Calculated properties

Task: estimate the r²SCAN result for CaMg2TeO6 (R3).
Answer: ΔH$_{f}$ -2.40 eV/atom

Task: estimate the r2SCAN+rVV10 result for SrICl$_{3}$ (R3m).
Answer: ΔH$_{f}$ -1.71 eV/atom

Task: estimate the r²SCAN result for LiCrSe$_{2}$ (R$\bar{3}$m).
Answer: ΔH$_{f}$ -1.10 eV/atom

Q: What does r2SCAN+rVV10 give for MnTlAs (P4/nmm)?
A: The ΔH$_{f}$ is -0.29 eV/atom.

Q: What does r2SCAN+rVV10 give for LiAlF4 (Cmmm)?
A: The ΔH$_{f}$ is -3.66 eV/atom.

Task: estimate the r2SCAN+rVV10 result for K$_{3}$Cu$_{4}$S$_{4}$ (C2/m).
Answer: ΔH$_{f}$ -0.81 eV/atom

Task: estimate the r²SCAN result for Y2RhH2 (I4/mmm).
Answer: ΔH$_{f}$ -0.78 eV/atom

Task: estimate the GGA-PBEsol result for SrCaAl$_{2}$Ge$_{2}$ (P$\bar{6}$m2).
Answer: ΔH$_{f}$ -0.49 eV/atom